Ag₂Mg₄Sr(001) in P4₂/mnm, 11.4 Å thick film / vdW-DF-C09 / electron work function 2.99 eV
CoLa₃(001) in Pnma, 13.0 Å thick film / HSE06 / electron work function 2.55 eV